Within DD-PBE0 on HSE06 geometries, La on Al's site next to Zr on Al's site in α-Al2O3 in R-3c (charge -1, spin 1, about C1 symmetry, nucleus: Al with 6 O at 1.83 to 2.03 Å, 3.53 Å from the atom with the most spin) (remark: the isotropic part lacks core polarization) is found to have an isotropic ²⁷Al hyperfine coupling a of 10.2 MHz and an axial ²⁷Al hyperfine coupling b (A∥ = a + 2b) of 0.63 MHz.
Within HSE06, B on Al's site next to a vacancy of Al in wurtzite AlN in P63mc (charge -1, spin 1, about C1 symmetry, nucleus: Al with 4 N at 1.88 to 1.94 Å, 1.94 Å from the atom with the most spin) (remark: the isotropic part lacks core polarization) is found to have an isotropic ²⁷Al hyperfine coupling a of -13.9 MHz and an axial ²⁷Al hyperfine coupling b (A∥ = a + 2b) of 0.36 MHz.